First-principles data

r2SCAN gives Ga2O3 (C2/m) (isostructural with β-Ga2O3, a > c > b, 104° between a and c, [100] tensile strain under uniaxial stress conditions) an energy relative to the unstrained structure at 1% tensile strain of 0.5 meV/atom, an energy relative to the unstrained structure at 2.5% tensile strain of 3.1 meV/atom, an energy relative to the unstrained structure at 5% tensile strain of 12.1 meV/atom, an energy relative to the unstrained structure at 7.5% tensile strain of 26.3 meV/atom, an energy relative to the unstrained structure at 8.8% tensile strain of 34.9 meV/atom and an energy relative to the unstrained structure at 10% tensile strain of 44.2 meV/atom. r2SCAN predicts that ordered C-for-Si substitution (1 per 32 Si sites) in Si (Fd-3m) (I-43m Si31C cell, zero net charge, (111)[11-2] shear deformation with all other strains free to relax) has an E_strain at shear strain γ = 21% of 130.3 meV/atom, an E_strain at shear strain γ = 24.5% of 166.8 meV/atom, an E_strain at shear strain γ = 28% of 206.2 meV/atom, an E_strain at shear strain γ = 31.5% of 246.9 meV/atom, an E_strain at shear strain γ = 35% of 287.2 meV/atom and an E_strain at shear strain γ = 38.5% of 327.6 meV/atom. r2SCAN gives AlN (P6_3mc) (B4 structure, fully relaxed (pure) shear in the (11-20)[0001] system) (remark: past the first instability in r2SCAN) an E_strain at shear strain γ = 28% of 288.6 meV/atom, an E_strain at shear strain γ = 31.5% of 349.6 meV/atom and an E_strain at shear strain γ = 35% of 374.8 meV/atom. r2SCAN gives NiAl (Pm-3m) (in uniaxial strain normal to (111), lateral lattice held) an energy relative to the unstrained structure at 1.2% tensile strain of 1.8 meV/atom, an energy relative to the unstrained structure at 3% tensile strain of 10.6 meV/atom, an energy relative to the unstrained structure at 6% tensile strain of 39.0 meV/atom, an energy relative to the unstrained structure at 9% tensile strain of 80.5 meV/atom and an energy relative to the unstrained structure at 12% tensile strain of 131.4 meV/atom. r2SCAN gives Si3N4 (P6_3/m) (isostructural with β-Si3N4, uniaxial deformation normal to the (0001) plane, Poisson contraction not allowed) an energy relative to the unstrained structure at 1.2% tensile strain of 2.6 meV/atom, an energy relative to the unstrained structure at 3% tensile strain of 15.7 meV/atom, an energy relative to the unstrained structure at 6% tensile strain of 59.6 meV/atom, an energy relative to the unstrained structure at 9% tensile strain of 126.4 meV/atom, an energy relative to the unstrained structure at 12% tensile strain of 211.6 meV/atom and an energy relative to the unstrained structure at 15% tensile strain of 310.8 meV/atom. r2SCAN predicts that HfO2 (P2_1/c) (baddeleyite structure, a < b < c, β = 100°, (101)[010] shear, all other stress components relaxed) has an E_strain at shear strain γ = 16.5% of 89.8 meV/atom and an E_strain at shear strain γ = 17.5% of 98.7 meV/atom. r2SCAN gives CaF2 (Fm-3m) (fluorite-type structure, in tension along [100], other stresses relaxed) an energy relative to the unstrained structure at 1% tensile strain of 0.6 meV/atom, an energy relative to the unstrained structure at 2.5% tensile strain of 3.8 meV/atom, an energy relative to the unstrained structure at 5% tensile strain of 15.0 meV/atom, an energy relative to the unstrained structure at 7.5% tensile strain of 33.0 meV/atom and an energy relative to the unstrained structure at 10% tensile strain of 57.6 meV/atom. r2SCAN predicts that Al2O3 (R-3c) (corundum lattice, sheared along [0-111] on the (01-12) plane, remaining stresses kept at zero) has an E_strain at shear strain γ = 18.4% of 167.9 meV/atom, an E_strain at shear strain γ = 18.8% of 175.1 meV/atom, an E_strain at shear strain γ = 19.2% of 180.4 meV/atom and an E_strain at shear strain γ = 21% of 193.1 meV/atom. r2SCAN predicts that Ru (Fm-3m) (in tension along [111], other stresses relaxed) has an energy relative to the unstrained structure at 1% tensile strain of 2.5 meV/atom and an energy relative to the unstrained structure at 2.5% tensile strain of 15.0 meV/atom. r2SCAN predicts that Rh (Fm-3m) (in tension along [100], other stresses relaxed) (remark: run without spin, though a magnetic state lies lower at the highest stress; past the first instability in r2SCAN) has an energy relative to the unstrained structure at 12.5% tensile strain of 178.6 meV/atom, an energy relative to the unstrained structure at 15% tensile strain of 242.0 meV/atom, an energy relative to the unstrained structure at 17.5% tensile strain of 307.6 meV/atom, an energy relative to the unstrained structure at 20% tensile strain of 374.4 meV/atom, an energy relative to the unstrained structure at 22.5% tensile strain of 442.1 meV/atom and an energy relative to the unstrained structure at 25% tensile strain of 510.4 meV/atom. r2SCAN gives Nb (Im-3m) (in shear on (123) along [-1-11], other stresses relaxed) (remark: the structure may change to another form before the highest stress) an E_strain at shear strain γ = 2.4% of 0.5 meV/atom, an E_strain at shear strain γ = 3.5% of 0.7 meV/atom, an E_strain at shear strain γ = 5.2% of 2.0 meV/atom, an E_strain at shear strain γ = 7% of 4.7 meV/atom, an E_strain at shear strain γ = 10.5% of 14.7 meV/atom and an E_strain at shear strain γ = 14% of 31.3 meV/atom. r2SCAN gives ZnO (P63mc) (wurtzite structure, in shear on (10-10) along [0001], other stresses relaxed) an E_strain at shear strain γ = 1.4% of 0.3 meV/atom, an E_strain at shear strain γ = 3.5% of 1.8 meV/atom, an E_strain at shear strain γ = 7% of 7.0 meV/atom, an E_strain at shear strain γ = 10.5% of 15.6 meV/atom, an E_strain at shear strain γ = 14% of 27.7 meV/atom and an E_strain at shear strain γ = 17.5% of 43.3 meV/atom. r2SCAN predicts that Al (Fm-3m) (tensile axis ∥ [111], all other σ_ij = 0) has an energy relative to the unstrained structure at 1% tensile strain of 0.6 meV/atom, an energy relative to the unstrained structure at 2.5% tensile strain of 3.6 meV/atom, an energy relative to the unstrained structure at 5% tensile strain of 13.4 meV/atom, an energy relative to the unstrained structure at 7.5% tensile strain of 28.4 meV/atom, an energy relative to the unstrained structure at 10% tensile strain of 47.6 meV/atom and an energy relative to the unstrained structure at 12.5% tensile strain of 70.2 meV/atom. r2SCAN gives Mo (Im-3m) (compression ∥ [110], all other σ_ij = 0) an E_strain at 0.8% compressive strain of 0.9 meV/atom, an E_strain at 2% compressive strain of 6.0 meV/atom, an E_strain at 4% compressive strain of 24.8 meV/atom, an E_strain at 6% compressive strain of 56.7 meV/atom, an E_strain at 8% compressive strain of 102.3 meV/atom and an E_strain at 10% compressive strain of 160.3 meV/atom. r2SCAN gives SiO2 (P3_121) (alpha-quartz lattice, isotropic in-plane tensile strain on (0001), stress-free in the perpendicular direction) (remark: past the peak, where the crystal may have given way; past the first instability in r2SCAN) an E_strain at 40% biaxial strain of 1454.6 meV/atom. r2SCAN predicts that RuAl (Pm-3m) (under uniaxial strain perpendicular to (111), in-plane lattice parameters fixed) (remark: run without spin, though a magnetic state lies lower at the highest stress; past the first instability in r2SCAN) has an energy relative to the unstrained structure at 18% tensile strain of 319.6 meV/atom, an energy relative to the unstrained structure at 21% tensile strain of 401.2 meV/atom, an energy relative to the unstrained structure at 24% tensile strain of 483.7 meV/atom, an energy relative to the unstrained structure at 27% tensile strain of 566.1 meV/atom, an energy relative to the unstrained structure at 30% tensile strain of 648.9 meV/atom and an energy relative to the unstrained structure at 33% tensile strain of 731.7 meV/atom.